ScIn3Al2N6 (scandium indium aluminum nitride) in P3m1, trigonal
functional: DFT (PBEsol)
average electron effective mass: 0.17 m_e

Ba2SrZr3O9 (barium strontium zirconium oxide) in P-3m1, trigonal
functional: WC
average electron effective mass: 0.49 m_e